crystal; space group; theory; mean distance from Sb to its 2 nearest neighbours [Å]
AsO8SbTa2; Pnn2, orthorhombic; DFT-PBE; 2.069
AgAuK4Sb2; C2/m, monoclinic; DFT-PBEsol; 2.664